Calculated properties

| formula | symmetry | theory | photon energy at which transitions between bands give an ε2 of 1 for the best-conducting or the mean polarisation [eV] |
|---|---|---|---|
| hexagonal Se2 Sn2 W1 | P63/mmc | r²SCAN, for the best-conducting or the mean polarisation | 0.40 |